DFT results

Q: What does r²SCAN on HSE06 geometries give for Cd on Ga's site in β-Ga2O3 (C2/m) (charge +1, spin 1, on the Ga site with 6 O at a mean 2.00 Å, about Cs symmetry, nucleus: Cd with 6 O at 2.06 to 2.20 Å, part of the defect, 2.17 Å from the atom with the most spin) (remark: the isotropic part lacks core polarization)?
A: The ¹¹¹Cd isotropic hyperfine coupling constant is 350 MHz and the ¹¹¹Cd dipolar hyperfine constant A_dip (A∥ = A_iso + 2A_dip) is 8.96 MHz.

Q: What does HSE06 give for Cd_{Mg} in magnesia (MgO) (Fm-3m, No. 225) (charge +1, spin 1/2, about D2h symmetry, nucleus: Cd with 6 O at 2.14 to 2.22 Å, part of the defect, 2.14 Å from the atom with the most spin) (remark: the isotropic part lacks core polarization)?
A: The ¹¹¹Cd isotropic hyperfine coupling constant is 516 MHz and the ¹¹¹Cd dipolar hyperfine constant A_dip (A∥ = A_iso + 2A_dip) is 61.0 MHz.